PBEsol gives orthorhombic Eu1 Li1 O2 (space group Pnma, No. 62) a net magnetic moment of 1.50 μB per atom.